Calculations on Rb2K5Au5O2 in No. 71 with DFT-r2SCAN yield an O 2p electron count per atom (filled states) of 5.2 and a normalized first moment of the occupied O 2p projected density of states about the VBM of -1.74 eV. Calculations on AgZnF6 in No. 163 with DFT-HSE06 yield a calculated band gap of 1.56 eV. With r²SCAN+rVV10, we obtain for C12H20AuF6N4Sb in P-1 a calculated band gap of 3.48 eV. Calculations on TaWSi in Pnma with DFT-r2SCAN yield a calculated band gap of 0.00 eV. With DFT-r2SCAN, we obtain for Ba6NiZn in No. 163 an elastic shear modulus of 6.2 GPa, a tensile modulus of 15.7 GPa, a Poisson coefficient of 0.26, a theoretical density of 3.76 g/cc, a B of 11.0 GPa and an elastic anisotropy index Aᵁ of 0.45. Calculations on Li3CrNp2Se6 in No. 12 with DFT-r2SCAN yield a magnetisation μ_0M of 0.47 T. With DFT-r2SCAN, we obtain for Chevrel-phase BiMo6Se8 a nearest-neighbour Mo–Se distance of 2.51 Å and a nearest-neighbour Bi–Se distance of 2.84 Å. With r²SCAN+rVV10, we obtain for Cs3La2AcSe6 in No. 12 a Cs 5p electron count per atom (filled states) of 6.0, a normalized first moment of the occupied Cs 5p projected density of states about the VBM of -7.75 eV, a La 5d electron count per atom (filled states) of 1.7, a La 4f electron count per atom (filled states) of 0.2, a normalized first moment of the occupied La 4f projected density of states about the VBM of -0.49 eV and an Ac 6d electron count per atom (filled states) of 1.8. Calculations on TaW3 in No. 63 with DFT-r2SCAN yield a volume of 16.3 A^3/atom. With DFT-r2SCAN, we obtain for CuZnS2 in No. 160 a Cu 3d electron count per atom (filled states) of 9.5, a band center ε_3d − E_F of occupied Cu states of -2.40 eV, a Zn 3d electron count per atom (filled states) of 10, a band center ε_3d − E_F of occupied Zn states of -6.44 eV, a S 3p electron count per atom (filled states) of 5.0 and a band center ε_3p − E_F of occupied S states of -3.08 eV. With DFT-r2SCAN, we obtain for CaCrMnP2 in I-4m2 an E_f of -0.85 eV atom⁻¹. Calculations on Zr2IrAu in No. 38 with DFT-r2SCAN yield a nearest-neighbour Zr–Ir distance of 2.69 Å and a nearest-neighbour Zr–Au distance of 2.83 Å. With DFT-r2SCAN, we obtain for LiPdRhF6 in P-31c a hole effective mass in the ab plane of 14 m_e and a c-axis hole effective mass of 6.6 m_e. Calculations on KNiInF6 in P-31c with r²SCAN+U yield a volume of 16.2 A^3/atom. Calculations on C10H12CdN10O4S2 in P21/c with DFT-r2SCAN yield a r2SCAN band gap without spin-orbit coupling of 4.02 eV. Calculations on Cs6SrCl8 in No. 148 with r²SCAN+rVV10 yield a hole effective mass in the ab plane of 9.8 m_e and a c-axis hole effective mass of 33 m_e.